Calculated properties

At the PET-MAD-S 1.6 (machine-learned potential) level, trigonal Cd4SSe2Te (space group P3m1, trigonal) (+3% biaxial strain in the (0001) plane, other dimensions held) shows a ΔE vs. the undeformed cell of 16.30 meV per atom and an average of the two in-plane principal stresses (tension taken as positive) of 2.751 GPa. At the rev-vdW-DF2 level, monoclinic Mo4SSeTe6 (space group Pm, monoclinic) (-1.5% uniaxial strain along [010]) shows a distance from sulfur to the furthest atom in its first coordination sphere of 2.432 Å and an average transverse strain of 0.311 %. According to PBE0@PBE, CsTlP$_{2}$S$_{6}$ (space group Imm2) (+2.4% (100) biaxial strain) has a calculated min. direct gap of 3.573 eV. At the PET-OMat-S (machine-learned potential) level, Al$_{3}$PAs$_{2}$ (space group Imm2) shows a cell volume per atom of 22.6 Å^3/atom.